DFT results

At the DFT (r2SCAN) level, Lu substituting for Y in YBiO4 (I41/amd) (1 in 4) shows a lattice parameter a of 7.284 Å, a unit-cell edge length c of 6.986 Å, a mean distance between the dopant and its 8 nearest neighbours of 2.357 Å and a change in average atomic volume of -0.919 %.
According to DFT (r2SCAN), hexagonal antiperovskite LiBa₃N has an average volume per atom of 40.9 Å3/atom.
According to DFT (LDA), Ti₄Fe₈Sn₃C (Pm3̄m, cubic) (remark: doubtful: the cell and its end members may not have kept one structure) has a ΔE_mix vs. Fm3̄m TiFe₂Sn and Fm3̄m TiFe₂C of 87.47 meV/atom.
At the SevenNet-l3i5 (machine-learned potential) level, the (010) surface of CoNiB2 (Amm2) (7.2 Å film) shows a surface energy γ of 2.36 J m-2.
According to AM05, MgCdZn6O8 (Pm) has a formation energy of -1.51 eV/atom.
According to DFT-PBEsol, Cl substituting for I in KNaI2 (R-3m) (1 in 14) has a lattice parameter a of 4.685 Å, a unit-cell edge length c of 23.24 Å, a mean distance between the dopant and its 6 nearest neighbours of 3.123 Å and a change in average atomic volume of -2.238 %.
According to DFT-PBE, a TaVN₂(100) slab (Imm2, orthorhombic) (4.3 Å slab) has a mean nearest-neighbor separation of 2.027 Å, a height difference between the highest and lowest nuclei in the film of 2.786 Å and a shortest interatomic distance of 1.967 Å.
According to DFT-PBE, the (111) surface of Co (Fd-3m) (13.2 Å film) has a mean nearest-neighbor separation of 2.393 Å, a height difference between the highest and lowest nuclei in the film of 11.21 Å and a shortest interatomic distance of 2.255 Å.
According to DFT-PBEsol, a Pt₂CuZn(110) slab (Fm3̄m, cubic) (8.5 Å slab) has a computed E_gap of 0.00 eV.
According to DFT-PBE, an α′-CoFe(110) slab (6.0 Å slab) has a density of states within about 0.2 eV of the Fermi energy of 0.775 states/eV per atom, a near-E_F spin polarization of -53.94 % and a highest spin moment of any atom of 2.882 μB.
At the hybrid DFT (HSE06) level, neutral antisite Te on the S sublattice in Cd₂STe (R3m, rhombohedral) (cell size N_atoms = 28) shows a computed largest gap near E_F of 1.185 eV and a computed ε(lowest unoccupied) − ε(highest occupied) of 1.185 eV.
At the rSCAN level, a neutral N vacancy (next to 2 Cr and 4 Ti) in TiCrN₂ (P4/mmm, tetragonal) (supercell size: 32 atoms, reference: pure elements) (remark: doubtful: it includes the strain energy of another functional's geometry) shows a formation energy of 2.61 eV.